Simulation summary

CoRh3Pt2Al8 [Cm, #8]; DFT (LDA); calculated band gap 0.00 eV
Ca6Sn2O (0001) [P-3m1, #164], 11.3 Å slab; r2SCAN+D3(BJ)-ATM; calculated band gap 0.00 eV
TaMo10 (1 1 0) [C2/m, #12], 4.1 Å slab; DFT (PBEsol); calculated band gap 0.00 eV
In2Al2BAs5 (11-20) [R3m, #160], 8.0 Å slab; HISS; calculated band gap 1.84 eV
BaSrPdAg [C2, #5]; vdW-DF; calculated band gap 0.00 eV
CaScAu4 [P4/mmm, #123]; HISS; calculated band gap 0.00 eV
HfTi2V2N5 [I4/mmm, #139]; hybrid DFT (HSE06); calculated band gap 0.00 eV
BaRuV2O8 [P-3m1], (10-10) surface, 4.8 Å film; hybrid DFT (HSE06); calculated band gap 1.31 eV
WSnS4 [C2/m, #12], two-dimensional crystal, layer count 2; r2SCAN+rVV10; calculated band gap 0.00 eV
BaAu2GaAl [P4/nmm, #129]; HISS; calculated band gap 0.00 eV
FeCo2Ni (1 1 0) [P4mm, #99], 5.2 Å slab; hybrid DFT (HSE06); calculated band gap 0.00 eV
WSi2C3 (1 0 0) [Imm2, #44], 9.1 Å slab; DFT (r2SCAN); calculated band gap 0.00 eV